Calculated properties

formula, space group, system, functional, substitution energy [eV]
orthorhombic SrZrO3, "Pnma, no. 62", "substitutional In on the Sr site (InSr), on 1 of 8 sublattice sites", hybrid DFT (HSE06), 5.33